Calculated properties

Q: What does GGA-PBEsol give for the (11-20) facet of zirconium ruthenium nitride ZrRuN2 [R-3m] (8.2 Å thick layer)?
A: The surface energy per unit area is 3.14 J/m2.

Task: estimate the PET-OMat-S (machine-learned potential) result for the (11-20) surface of Zn2SSe [P3m1] (5.9 Å film).
Answer: surface energy per unit area 0.32 J/m2